Computed values

DFT-r2SCAN gives cubic AgLa4Pd12 in Im-3m, no. 229 a bulk elastic modulus of 117 GPa.